Formula & Space group & Functional & Result \\
\hline
Nb4Mo3Re & Pmmm & r²SCAN & resistivity times mean free path along worst axis 9.51 ×10⁻¹⁶ Ω m² \\
Sr$_{4}$Rh$_{2}$CuZn & P$\bar{6}$m2 & r2SCAN+rVV10 & resistivity times mean free path along worst axis 38.6 ×10⁻¹⁶ Ω m² \\
La$_{3}$Y & R$\bar{3}$m & r²SCAN & resistivity times mean free path along worst axis 33.7 ×10⁻¹⁶ Ω m² \\
La2ZnGa3 & Fmmm & r²SCAN & resistivity times mean free path along worst axis 32.6 ×10⁻¹⁶ Ω m²; spin polarisation of current 18 % \\